First-principles data

compound	space group	case	theory	result
(010)-oriented TaW5Mo surface	Fmm2, orthorhombic	11.2 Å thin film	MACE-MPA-0 (machine-learned potential)	surface energy σ 3.12 J/m^2
(101)-oriented RuNi2Ga3 surface	P4/mmm, tetragonal	8.4 Å thin film	HISS+SOC	E_vac − EF 4.60 eV
Al6BAs7	R3m, rhombohedral	gallium on the boron site, 1 in every 4 substituted	HSE	calculated widest gap in the density of states around EF 1.201 eV; calculated E_gap (HOMO-LUMO) 1.201 eV
YScSe2O6F2	Pm, monoclinic	-	PBE0	calculated electronic band gap 6.08 eV